the gas-phase dissociative ionization e⁻ + Te(NH2)(OtBu) → Te(NH2) + OtBu⁺ (rearranged) + 2 e⁻ / CCSD(T)//ωB97X-D3(BJ) (remark: not checked against measurements) / thermochemical threshold energy at 0 K: 8.43 eV